DFT results

1. Sc2Si [Pnma, no. 62]: r2SCAN maximum local magnetic moment 0.49 μB, magnetic polarization J 0.35 T, absolute DOS spin polarization at E_F 14 %, ferromagnetic stabilization energy relative to the lowest competing magnetic order 27 meV per magnetic atom